When MoIn2O6 (P4_2/mnm, No. 136) is calculated with r²SCAN+rVV10, the volume per atom is 12.2 A^3/atom.

We ran r²SCAN+rVV10 on Ca4SiAs (P4/mmm, No. 123) and found that its volume per atom is 28.9 A^3/atom.

When InBi2Te4 (R-3m, No. 166) is calculated with optB86b-vdW, the volume per atom is 33.2 A^3/atom.

We ran DFT-r2SCAN on La2NiRhO6 (P21/c) and found that its volume per atom is 12.2 A^3/atom.